DFT results

r2SCAN+U run on CaMn2Cm2Ti2O12 (space group P1) finished: Ca-site V_zz = 1.49 ×10²¹ V/m², EFG asymmetry (Ca) = 0.93, modulus of the calcium nuclear quadrupole coupling e²Qq/h = 1.47 MHz, highest Ca NQR frequency = 0.286 MHz
r2SCAN+rVV10 run on PdSe6Cl2 (space group #14) finished: Cl-site V_zz = 17.5 ×10²¹ V/m², EFG asymmetry (Cl) = 0.07, modulus of the chlorine nuclear quadrupole coupling e²Qq/h = 34.6 MHz, highest Cl NQR frequency = 17.3 MHz